Calculated properties

[r²SCAN+rVV10] V6Cr5Co (Immm): formation energy = -0.03 eV/atom
[r²SCAN] cubic perovskite barium plutonate: formation energy = -3.29 eV/atom; vs experiment: BaPuO3 (phase not stated): formation enthalpy -1654.2 kJ/mol (single crystal, 298 K, calorimetry)